First-principles data

Task: estimate the rev-vdW-DF2 result for trigonal ordered MoSe0.75Te1.25 (space group P3m1, no. 156) (applied [1-100]–[0001] shear of +2.25%).
Answer: average nearest-neighbor distance ⟨d_NN⟩ 2.640 Å, shortest Se nearest-neighbour distance 2.560 Å and d_max from Se to its first coordination shell 2.563 Å

Task: estimate the DFT-PBEsol result for orthorhombic Au3Cu3Sn2 (space group Amm2, no. 38) (applied [010]–[100] shear of +4.5%).
Answer: average nearest-neighbor distance ⟨d_NN⟩ 2.653 Å, shortest Sn nearest-neighbour distance 2.719 Å and d_max from Sn to its first coordination shell 3.089 Å

Q: What does DFT-PBE give for tetragonal TiTaO4 (space group P-4m2, no. 115) (keeping the ScTaO4 lattice)?
A: The average nearest-neighbor distance ⟨d_NN⟩ is 1.986 Å and the ⟨d_NN⟩ (Ti site, 4-fold coordination) is 2.002 Å.

Q: What does DFT (r2SCAN) give for monoclinic NbMo3N4 (space group P2/m, no. 10) (uniaxially strained by -1.5% along [001], zero transverse strain)?
A: The average nearest-neighbor distance ⟨d_NN⟩ is 2.168 Å, the shortest N nearest-neighbour distance is 2.159 Å and the d_max from N to its first coordination shell is 2.187 Å.

Task: estimate the DFT-PBE result for hexagonal LuLaIr6B4 (space group P6/mmm, no. 191) (uniaxially strained by +3% along [0001], zero transverse strain).
Answer: average nearest-neighbor distance ⟨d_NN⟩ 2.409 Å, shortest B nearest-neighbour distance 2.246 Å and d_max from B to its first coordination shell 2.310 Å

Task: estimate the DFT (r2SCAN) result for ZrSi4GeN8 (space group I-4) (+1.6% biaxial strain in the (001) plane, other dimensions held).
Answer: average nearest-neighbor distance ⟨d_NN⟩ 1.781 Å, shortest Ge nearest-neighbour distance 1.924 Å and d_max from Ge to its first coordination shell 1.924 Å

Task: estimate the DFT (r2SCAN) result for rhombohedral HfMoCSi (space group R3m, no. 160) (keeping the NbMoCSi lattice).
Answer: average nearest-neighbor distance ⟨d_NN⟩ 2.265 Å and ⟨d_NN⟩ (Hf site, 3-fold coordination) 2.208 Å

Task: estimate the DFT-PBEsol result for monoclinic InAl2AsBi2 (space group Cm, no. 8) (keeping the InAl2AsSb2 lattice).
Answer: average nearest-neighbor distance ⟨d_NN⟩ 2.546 Å and ⟨d_NN⟩ (Bi site, 4-fold coordination) 2.733 Å

Q: What does DFT-PBE give for rhombohedral Hg6ZnSeTe6 (space group R3m, no. 160) (+2% biaxial (0001) strain at constant perpendicular cell length)?
A: The average nearest-neighbor distance ⟨d_NN⟩ is 2.833 Å, the shortest Te nearest-neighbour distance is 2.698 Å and the d_max from Te to its first coordination shell is 2.909 Å.

Task: estimate the DFT (r2SCAN) result for monoclinic ordered Ta0.5Nb0.5Si2 (space group P2, no. 3) (applied [001]–[100] shear of +3.38%).
Answer: average nearest-neighbor distance ⟨d_NN⟩ 2.560 Å, shortest Si nearest-neighbour distance 2.529 Å and d_max from Si to its first coordination shell 3.410 Å

Q: What does DFT-PBEsol give for an atomically thin sheet of ordered InSbS1.5Te1.5?
A: The average nearest-neighbor distance ⟨d_NN⟩ is 2.704 Å, the vertical distance between the top and bottom atoms is 7.184 Å, the cell length a is 4.021 Å, the b-axis length is 6.918 Å and the ⟨d_NN⟩ (In site, 6-fold coordination) is 2.815 Å.

Q: What does rVV10 give for trigonal Ge2Au2Te5 (space group P-3m1, no. 164) (keeping the Ge2Sb2Te5 lattice)?
A: The average nearest-neighbor distance ⟨d_NN⟩ is 2.966 Å and the ⟨d_NN⟩ (Au site, 6-fold coordination) is 2.981 Å.

Q: What does DFT-PBE give for orthorhombic PtNiCu2Al4 (space group Pmm2, no. 25) (applied [001]–[010] shear of +2.25%)?
A: The average nearest-neighbor distance ⟨d_NN⟩ is 2.551 Å, the shortest Pt nearest-neighbour distance is 2.595 Å and the d_max from Pt to its first coordination shell is 3.087 Å.

Task: estimate the DFT-PBEsol result for LiInHf2O6 (space group R3) (+2% uniaxial strain along [0001], other dimensions held).
Answer: average nearest-neighbor distance ⟨d_NN⟩ 2.045 Å, shortest O nearest-neighbour distance 2.023 Å and d_max from O to its first coordination shell 2.254 Å

Task: estimate the DFT (r2SCAN) result for orthorhombic SrBi2 (space group Cmcm, no. 63) (keeping the CaBi2 lattice).
Answer: average nearest-neighbor distance ⟨d_NN⟩ 3.259 Å and ⟨d_NN⟩ (Sr site, 12-fold coordination) 3.590 Å

Task: estimate the DFT-PBE result for cubic LaNi2 (space group Fd-3m, no. 227) (keeping the ZrNi2 lattice).
Answer: average nearest-neighbor distance ⟨d_NN⟩ 2.606 Å and ⟨d_NN⟩ (La site, 16-fold coordination) 2.922 Å